{"formula": "C12H5N5O2S6", "sg": "P-1", "xc": "r2SCAN+rVV10 shifted to the HSE06 gap", "direct-transition absorption coefficient α(589 nm) [per μm]": 3.5}
{"formula": "CsLaZnTe3", "sg": "Cmcm", "xc": "HSE06 with spin–orbit coupling", "intrinsic electron or hole concentration at 900 K [cm^-3]": 2.9e+14}
{"formula": "Fe12Ge3As2", "sg": "R32", "xc": "r2SCAN with spin–orbit coupling", "μ_orb of Ge (spins ∥ c) [μ_B]": -0.002, "germanium orbital moment m_orb for S ∥ a [μ_B]": -0.001}
{"formula": "C16H28CoN2O8", "sg": "P-1", "xc": "r2SCAN+rVV10", "average atomic basin volume of nitrogen from Bader analysis [Å^3]": 8.6, "average atomic basin volume of hydrogen from Bader analysis [Å^3]": 5.9, "average atomic basin volume of cobalt from Bader analysis [Å^3]": 10.1, "average atomic basin volume of carbon from Bader analysis [Å^3]": 7.1, "average atomic basin volume of oxygen from Bader analysis [Å^3]": 14.5}
{"formula": "Mn2WAl", "sg": "P4/mmm", "xc": "r2SCAN with spin–orbit coupling", "μ_orb of Mn (spins ∥ c) [μ_B]": 0.030, "manganese orbital moment m_orb for S ∥ a [μ_B]": 0.014}
{"formula": "InAlN2", "sg": "Pna21", "xc": "r²SCAN", "remark": "signs depend on the cell's orientation", "d33 (SHG) [pm/V]": -0.11}
{"formula": "Na3VB6O13", "sg": "P212121", "case": "on the r2SCAN structure", "xc": "G₀W₀@r2SCAN", "theoretical direct band gap [eV]": 6.45}
{"formula": "YOF", "sg": "P21/c", "xc": "r2SCAN with HSE06 band edges", "Fermi-level limit for hole doping measured upward from the top of the valence band [eV]": 1.65, "n-type doping limit (E_CBM − E_F) [eV]": 0.77}